hydroxylated α-cristobalite SiO$_2$(101) with 4.9 single silanols per nm², reaction O-WCl4* + Si2H6 → O-WHCl3* + SiH2(SiH3)Cl (ligand swap with a co-reactant; following O-H* + WCl5 → O-WCl4* + HCl; the grafted W is bonded to one O and one OH of the surface), lateral cell area of 1.63 nm²; transition-state theory on HSE06-D3(BJ)//r2SCAN+rVV10 with a ωB97M-V cluster correction (remark: not checked against measurements; the reference surface relaxed to a lower form); base-10 logarithm of the rate constant (s⁻¹) at 300 °C, with the adsorbed state as the initial state 4.4; base-10 logarithm of the rate constant (s⁻¹) at 400 °C, with the adsorbed state as the initial state 5.6